DFT results

At the r²SCAN level, Mg4BeH4(BH4)6 [P-4] shows an E_f of -0.21 eV per atom.
According to a learned potential, at 300 K with vibrations, on a structure that the potential relaxed and DFT didn't, Fe2VSb3O12 [I41md] has a finite-temperature volume V at 300 K (MLIP, vibrations included) of 10.93 A^3/atom.
According to r²SCAN+U, AcCoO3 [R-3c] has a cell volume per atom of 12.1 A^3/atom.
According to r²SCAN, CaIr2In [Pmma] has a crystal density of 10.88 g cm⁻³, a formation energy ΔEcp relative to the most competing phases of 164 meV per atom, an energy of cohesion of 5.01 eV per atom and a D(EF) of 0.82 per eV per atom.
According to PBE, Ta2Ru5AlB2 [P4/mbm] has a cell volume per atom of 12.9 A^3/atom.
At the r²SCAN+U level, NaFeI2F2 [I4122] shows a calculated electronic band gap of 0.97 eV.
According to r²SCAN, SrAl2H2 [P-3m1] has a magnetic moment per atom of 0.00 Bohr magnetons per atom.
At the r²SCAN+U level, LiMnCl4 [Fdd2] shows a largest local moment of 3.77 μ_B, a magnetization of 0.36 T and a ferromagnetic stabilization energy relative to the lowest competing magnetic order of 5.3 meV per magnetic atom.
At the PBE level, ScRh4Al4Si4 [I4/mmm] shows a cell volume per atom of 14.8 A^3/atom.
In experiments on PbF2 (Pnma), the density is 8240 kg/m³ (orthorhombic, 298 K) and the cohesive energy is 244.2 kcal/mol, or 3.53 eV per atom (PbCl2 type). According to r²SCAN+rVV10, alpha-lead fluoride has a crystal density of 8.72 g cm⁻³, a formation energy ΔEcp relative to the most competing phases of -187 meV per atom and an energy of cohesion of 4.22 eV per atom.
According to r²SCAN, LiScZrO4 [Imma] has a crystal density of 3.90 g cm⁻³, a formation energy ΔEcp relative to the most competing phases of 91 meV per atom and an energy of cohesion of 6.61 eV per atom.
According to r²SCAN+rVV10, (C2H8N)2(Br2)Br2 [Pmna] has an E_f of -0.31 eV per atom.
According to r²SCAN, CaAcF5 [I41md] has an E_f of -4.34 eV per atom.
At the HSE06 level, BaLu2ThO6 [Pmn21] shows a magnetic moment per atom of 0.00 Bohr magnetons per atom.
As measured, RbAuCl4 (C2/c) has a density of 4.02 g/cm³ (pycnometry). At the r²SCAN+rVV10 level, rubidium tetrachloroaurate (RbAuCl4) [C2/c] shows a crystal density of 4.17 g cm⁻³, a formation energy ΔEcp relative to the most competing phases of -94 meV per atom and an energy of cohesion of 2.80 eV per atom.
At the r²SCAN level, Mg2ScTaO6 [R3] shows a calculated electronic band gap of 5.09 eV.